Computed values

With r2SCAN with HSE06's shift, we obtain for amorphous La75Zr25 oxynitride with 8% N (remark: a learned potential made the glass) a calculated optical gap E_opt from Tauc extrapolation of 3.74 eV and a n(633 nm) of 2.143.
With r2SCAN with HSE06's shift, we obtain for glassy Si₀.₇₈B₀.₂₂O₁.₁₅N₀.₄₉ (remark: a learned potential made the glass) a calculated optical gap E_opt from Tauc extrapolation of 5.31 eV and a n(633 nm) of 1.619.